IrSn2 in Fm-3m, at 1 GPa
functional: PW91
lowest zone-center optical phonon frequency (negative if imaginary): 143.2 cm⁻¹

Zr3Sn in Fm-3m, on the lattice of Ti3Sn
functional: PET-OMat-S (machine-learned potential)
lowest zone-center optical phonon frequency (negative if imaginary): 168.4 cm⁻¹

monoclinic ruthenium tin silicide Ru2SnSi in P2_1, no. 4
functional: MACE-MPA-0 (machine-learned potential)
lowest zone-center optical phonon frequency (negative if imaginary): 106.2 cm⁻¹

monoclinic intermetallic CoPtAl5 in Cm, no. 8
functional: MACE-MPA-0 (machine-learned potential)
lowest zone-center optical phonon frequency (negative if imaginary): 64.36 cm⁻¹